First-principles data

| formula | space group | system | theory | remark | result |
|---|---|---|---|---|---|
| In2AlAs2Sb | I-4m2 | - | PBEsol+D3(BJ) | doubtful: it includes the strain energy of another functional's geometry | formation energy -0.12 eV per atom |
| IOF3 | P212121 | substitutional Sn on the I site (Sn_{I}), 25% Sn substitution | r²SCAN+D3(BJ) | - | mean distance from the doped site to its 4 nearest neighbours 1.965 Å |
| Co4NiCu | P3m1 | (11-20)-oriented surface, 6.1 Å slab | EAM (force field) | - | surface energy 2.13 J/m² |
| La4AsPTe2 | Pmm2 | - | HSE03 | - | longitudinal speed of sound in a polycrystal 4.282 km/s; transverse speed of sound in a polycrystal 2.429 km/s; elastic Debye temperature 255.5 K |
| Y3CuAg2Al3 | P-62m | - | PBEsol | - | volume 20.0 Å³ per atom |
| Pb5HgSe6 | C2/m | - | r²SCAN | - | mean distance from Pb to its 6 nearest neighbours 3.079 Å |
| AgCl | R3m | (11-20) surface, 4.2 Å film | PET-OMAD-S (machine-learned potential) | - | surface energy 0.11 J/m² |
| ordered Mg0.5Cd0.25Hg0.25Te | Amm2 | substitutional Bi on the Te site (Bi_{Te}) (next to 1 Cd, 1 Hg and 2 Mg), site fraction 1/16 | HSE06 | doubtful: a missing or small moment may come from starting with too little spin, or none | theoretical widest gap near the Fermi level 1.104 eV; theoretical gap between filled and empty levels 0.000 eV; net spin moment of the cell 0.000 μB; largest spin moment on one atom 0.000 μB |
| Ir2RhAl4 | P2/m | - | r²SCAN | - | volume 14.7 Å³ per atom |
| RuBiAs | P21/c | (001) surface, 9.0 Å film | HSE06 | - | work function 4.57 eV |
| CsCl-type LaAg | Pm-3m | Pd substituting for Ag, 1 in 16 | PBEsol | - | density of states within about 0.4 eV of the Fermi level 1.066 states/eV per atom |
| SnFBr | P21/m | 2D slab, thickness of 2 layers | TPSS | doubtful: the cells may differ in a second way, such as a distortion that only some of them made, so their differences needn't come from the stated change | ionization potential 5.53 eV |